First-principles data

[r²SCAN] Al1 Fe4 Zr1 (F-43m, no. 216): mean Bader charge (Zr) = 1.41 e, mean Bader charge (Fe) = -0.55 e, mean Bader charge (Al) = 0.80 e
[r²SCAN+rVV10] C24H22Cl2CoN6O2 (P-1, no. 2): mean Bader charge (Co) = 1.30 e, mean Bader charge (C) = 0.32 e, mean Bader charge (O) = -1.23 e, mean Bader charge (N) = -1.32 e, mean Bader charge (H) = 0.13 e, mean Bader charge (Cl) = -0.72 e
[r²SCAN+rVV10] NbTe4 (P4/ncc): mean Bader charge (Nb) = 1.20 e, mean Bader charge (Te) = -0.30 e
[r²SCAN+rVV10] Ge1 Rb4 Se6 W1 (P1, no. 1): mean Bader charge (Rb) = 0.81 e, mean Bader charge (Ge) = 0.77 e, mean Bader charge (W) = 1.28 e, mean Bader charge (Se) = -0.89 e
[r²SCAN] B1 Cl1 O7 Tm4 (P2_1/c, no. 14): mean Bader charge (Tm) = 2.21 e, mean Bader charge (B) = 2.42 e, mean Bader charge (O) = -1.49 e, mean Bader charge (Cl) = -0.80 e
[r²SCAN] Cu2 Hf3 Zn3 (P-62m, no. 189): mean Bader charge (Hf) = 1.50 e, mean Bader charge (Cu) = -1.27 e, mean Bader charge (Zn) = -0.65 e
[r²SCAN+rVV10] Cu1 F2 O1 (C2/m, no. 12): mean Bader charge (Cu) = 1.39 e, mean Bader charge (O) = 0.00 e, mean Bader charge (F) = -0.70 e
[r²SCAN] Zr2Ti4Ga3N3 (C2/c): mean Bader charge (Zr) = 1.52 e, mean Bader charge (Ti) = 1.44 e, mean Bader charge (Ga) = -1.04 e, mean Bader charge (N) = -1.90 e